Computed values

Compound, System, Functional, Remark, Result
(211) twin boundary of monoclinic HfO2, -, r2SCAN, not checked against measurements; may depend on the cell's size, "work of separation, W_sep 2.12 J/m^2"
the gas-phase abstraction SiCl(CH3)3 + H → Si(CH3)3 + HCl, -, CCSD(T)//ωB97X-D3(BJ), the same calculation in ωB97M-V missed its lab check on activation energies, H(TS) − H(separated reactants) at 298 K on the doublet (S = 1/2) surface 85.6 kJ/mol
"Si-doped t-ZrO2 (P42/nmc, 12.5% cation substitution, dopants clustered on adjacent sites)", "stress-free, Zr28Si4O64 cell", HSE06 on r²SCAN+rVV10 geometries, "not checked against measurements; the tetragonal cell is distorted, and is tetragonal only on average", calculated bandgap (counting any defect levels) 5.4 eV
gas-phase electron-impact dissociative ionization AlFBr2 + e⁻ → Br⁺ + AlFBr + 2e⁻, -, ωB97M-V//ωB97X-D3(BJ), not checked against measurements, minimum energy thermochemically required for the reaction at 0 K 15.92 eV
monoclinic zirconia, "O_{i}–O_{i} complex, charge +1, spin 1/2, about C1 symmetry, nucleus: O with 1 O at 1.36 Å and 3 Zr at 2.22 to 2.83 Å, part of the defect and with the most spin", r²SCAN on HSE06 geometries, -, integrated spin magnetization in the atom's Voronoi volume 0.519 electrons
unsupported 8-cation-layer Hf0.5Zr0.5O2 (112) slab cleaved from the tetragonal P42/nmc phase, "indexed on a 3.6 × 3.6 × 5.2 Å cell, Hf and Zr in alternate planes, with 3 HF taken up on each face per 37 Å² cell", LDA on r²SCAN+rVV10 geometries, not checked against measurements; it may have no barrier to the lower form; only metastable, "surface energy per unit area (mean of both faces, relative to the crystal and free HF at 0 K) -1.1 J/m^2; E − E_ref (ref.: bulk monoclinic P21/c with isolated HF at 0 K) -230.7 meV per cation"
reaction Co(tmeda)Cl2(g) + 1/2 SiH2I2(g) → Co(s) + tmeda(g) + 1/2 SiCl2(g) + 1/2 I2(g) + HCl(g), tmeda: tetramethylethylenediamine, rev-vdW-DF2, "this method missed its lab check, putting depositions too far uphill", "reaction energy without zero-point or thermal corrections 1.17 eV; free energy change of the reaction at 200 °C, 1 bar of each gas 0.06 eV; free energy change of the reaction at 300 °C, 1 bar of each gas -0.14 eV; free energy change of the reaction at 400 °C, 1 bar of each gas -0.34 eV"
"trimethylsilylated α-cristobalite SiO2(101) (2.4 OSiMe3/nm², 2.4 OH/nm²)", "C atom (in C5H10O2; bonded to 4 C) of reacted tBuCOOH (turned into C6H13O2 (with CH3 from the slab, on Si)), coverage 0.61 per nm²", r²SCAN ΔSCF on r²SCAN+rVV10 geometries, "its lab check passed, but had no case like this; one of several forms of this termination; other products may be lower", "C 1s binding energy (referenced to the vacuum level of the adsorbate-free surface, calibrated to one measured line) 290.20 eV"
amorphous InGaZnO_x (In/Ga/Zn molar ratio 2/1/2), "O atom (neighbours Ga at 1.93 Å (which has 4 O), Zn at 1.98 Å (4 O), Zn at 1.99 Å (5 O), In at 2.17 Å (6 O); 2.52 Å from the defect) at an O vacancy (charge 0; the missing O was bonded to 1 In, 1 Ga and 2 Zn; nearest metals Zn at 1.5 Å, Ga at 1.7 Å, In at 1.9 Å, Zn at 2.6 Å and Zn at 3.6 Å), 1 eV broadening, energy scale calibrated to ZnO's measured peak", r²SCAN with a full core hole, such values missed their lab check; a learned potential made the glass, oxygen K-edge photoabsorption onset (defined by σ reaching 0.25 Mb) 532.10 eV; center of mass of the O K-edge XAS spectrum between 528 and 548 eV 538.86 eV; O K-edge XAS peak position (1st of 3 peaks) 535.5 eV; energy position of oxygen K-edge XANES peak 2 of 3 537.8 eV; oxygen K-edge NEXAFS peak position (3rd peak out of 3) 545.0 eV
NiAl(110) slab with Al/Ni termination and an OH adsorbate layer, 0.94 nm² cell, r²SCAN+rVV10//rev-vdW-DF2, not checked against measurements; lies above a mixture of thinner and denser layers in rev-vdW-DF2, "mean formation energy per adsorbate at 4.3 per nm², against H2O(g) and H2(g) -0.92 eV; mean formation energy per adsorbate at 6.4 per nm², against H2O(g) and H2(g) -0.93 eV; mean formation energy per adsorbate at 8.5 per nm², against H2O(g) and H2(g) -0.94 eV"
amorphous In-Ga-Zn oxide (In:Ga:Zn = 1:1:2), "interstitial H (charge 0; as H on metal; nearest metals Zn at 1.8 Å, Zn at 2.4 Å, Zn at 2.4 Å, Zn at 2.7 Å and Zn at 3.1 Å)", r2SCAN, not checked against measurements; a learned potential made the glass; this form is never the stable one in HSE06, "second-moment width √M_2 of the full In, Ga and H ESR hyperfine envelope 17.4 mT; square root of the second central moment of the full EPR spectrum due to In, Ga and H hyperfine interactions without the nucleus contributing most 3.3 mT; spin-density participation ratio normalised to a cell of about 160 atoms 0.036"
SiO adsorbed on Ru(0001) precovered with 15.7 Si per nm², 1.02 nm² cell, rev-vdW-DF2, the layer is metastable, q_Bader(ads) -0.64 e; work-function difference between the surface with and without the adsorbate -0.01 eV; ω_max of the adsorbate (harmonic) 684 1/cm
bare (111) face of copper, "reaction C6H13S* → C6H13* + S* at a full inhibitor layer of hexanethiol (bound by HexSH → C6H13S* + ½ H2; 6.1 per nm²), 1.48 nm² cell", r²SCAN+rVV10, this method missed its lab check on layers' densities and losses; the products may lie far above their lowest places, "reaction energy ΔE, products in the adsorbed state 1.42 eV"
"antipolar orthorhombic (Pbca) HfO2 doped with 3.12 cat.% Ca, charge-compensated by oxygen vacancies on 1.56% of the O sites", "clamped to the polar phase's (001) plane at +2% biaxial strain, in its own lowest orientation, one quasi-random Hf31CaO63 cell", r²SCAN+rVV10, -, V/N_cation 33.69 Å³; mean in-plane stress (tensile positive) 6.5 GPa
amorphous InGaZnO_x (In/Ga/Zn molar ratio 2/1/1), "O atom (neighbours Ga at 1.86 Å (which has 4 O), Ga at 1.97 Å (5 O), In at 2.11 Å (6 O); 2.4 Å from the defect) at an O vacancy (charge 0; the missing O was bonded to 2 Ga and 1 Zn; nearest metals Zn at 1.5 Å, Ga at 1.6 Å, Ga at 2.3 Å, Ga at 2.5 Å and Ga at 3.4 Å)", r2SCAN, such values missed their lab check; a learned potential made the glass, ¹⁷O quadrupole coupling C_Q (eQV_zz/h) 4.94 MHz; η (EFG) 0.59
Si(111) with every top Si atom bearing a single H, "etch step (*Si)SiCl3 + Cl(g) → *Si• + SiCl4(g) (Cl• breaking the last Si-Si back bond), 1.15 nm² cell", r²SCAN+rVV10, not checked against measurements; without the halogen atom's spin-orbit coupling, "reactant adsorption energy before reaction (negative means binding) -0.33 eV; energy change of reaction, separated reactants to products after desorption -1.63 eV; reaction energy with products still adsorbed, relative to the separated reactants -1.94 eV"